Calculations on C at the Σ11 (332)[1-10] symmetric tilt grain boundary in bcc Mo (0.93 nm² per solute atom) with r2SCAN (remark: only its sign was checked against measurements) yield a solute-induced change in the work of separation per solute atom in the Rice-Wang model, lowest-energy site on either fracture surface (negative = embrittling) of 0.69 eV and a Δ(2γ_int), solute at its most stable site on either fracture surface of 0.12 J m-2.
Calculations on the (Mg_Si–H_i) defect complex in β-Si3N4 (charge 0, spin 1/2, about Cs symmetry, nucleus: Si with 4 N at 1.71 to 1.73 Å, 1.73 Å from the atom with the most spin) with HSE06 (remark: the isotropic part lacks core polarization) yield a smallest-magnitude principal value of the ²⁹Si hyperfine tensor of 25.7 MHz, a ²⁹Si principal hyperfine coupling constant (intermediate in magnitude) of 25.8 MHz and a largest-magnitude principal value of the ²⁹Si hyperfine tensor of 26.9 MHz.
With binary-encounter-Bethe (BEB) theory on Hartree-Fock orbitals with an ωB97M-V threshold, we obtain for gaseous GeCp2 (name: bis(cyclopentadienyl)germanium) (remark: not checked against measurements) an ionization rate constant Kiz for Maxwellian electrons at Te = 2 eV of 1.5e-15 m³/s, an ionization rate constant Kiz for Maxwellian electrons at Te = 3 eV of 9e-15 m³/s, an ionization rate constant Kiz for Maxwellian electrons at Te = 5 eV of 4.6e-14 m³/s and an ionization rate constant Kiz for Maxwellian electrons at Te = 10 eV of 2e-13 m³/s.
Calculations on Ti(NH2)Br3* dissociation to Ti(NH2)Br2* + Br* on the TiN(100) surface exposing both N and Ti with rev-vdW-DF2 (remark: this method missed its lab check) yield an ETS − EIS, with the adsorbed reactant as initial state of 0.92 eV.